{"formula": "In2Ga2BAs5", "sg": "#160", "case": "(11-20) surface, slab thickness = 4.0 Å", "xc": "r2SCAN", "surface energy γ [J m⁻²]": 0.35}
{"formula": "ScPt2Si", "sg": "#63", "case": "(1 1 0) surface, slab thickness = 10.3 Å", "xc": "PBEsol", "surface energy γ [J m⁻²]": 2.14}
{"formula": "Hf2N2O", "sg": "#12", "case": "(1 0 0) surface, slab thickness = 11.1 Å", "xc": "PBEsol", "surface energy γ [J m⁻²]": 1.77}
{"formula": "Cu2ZnSiS3Se", "sg": "#8", "case": "(0 1 0) surface, slab thickness = 7.4 Å", "xc": "r2SCAN+D3(BJ)", "remark": "doubtful: it includes the strain energy of another functional's geometry", "surface energy γ [J m⁻²]": 0.78}
{"formula": "Ti3TaIn2C2", "sg": "#156", "case": "(11-20) surface, slab thickness = 4.7 Å", "xc": "PBEsol", "surface energy γ [J m⁻²]": 2.44}
{"formula": "RuPt5Pd4", "sg": "#123", "case": "(1 0 1) surface, slab thickness = 10.8 Å", "xc": "r2SCAN", "surface energy γ [J m⁻²]": 2.08}
{"formula": "Ag2SiSe3", "sg": "#36", "case": "(1 0 0) surface, slab thickness = 12.0 Å", "xc": "SevenNet-l3i5 (machine-learned potential)", "surface energy γ [J m⁻²]": 0.06}
{"formula": "VW", "sg": "#129", "case": "(1 0 1) surface, slab thickness = 8.2 Å", "xc": "PET-OMAD-S (machine-learned potential)", "surface energy γ [J m⁻²]": 3.28}